## non-crystalline InGaZnO₄ formed by cooling at 270 kelvin per picosecond, O atom (bonded to 1 Ga and 2 Zn at 1.83 to 2.02 Å), defect-free, quenched sample 7
LAK on r²SCAN geometries results
remark: such values missed their lab check; a learned potential made the glass
¹⁷O quadrupole coupling C_Q (eQV_zz/h): 4.21 MHz